DFT results

r2SCAN+rVV10 run on short-circuited NbN(111)/Zn0.67Mg0.33O(0001)/NbN(111) capacitor with a wurtzite film and Nb-terminated electrodes, 8 cation planes thick, ordered alloy with zigzag chains of the rarer cation, rock-salt NbN strained to fit the film, single domain, at the interface that the polarization points toward (remark: not checked against measurements; an interface reacted; the film reconstructed here) finished: Mg(film)–Nb(electrode) contacts per unit interface area = 11.0 per nm², minimum distance between Mg in the film and Nb in the electrode = 3.21 Å, mean separation of film Mg and electrode Nb atoms in contact across the interface = 3.41 Å